HSE06 gives the (100) monoclinic CdCs2AsH surface (P21/m) (film thickness 21.7 Å) a calculated band gap of 1.59 eV.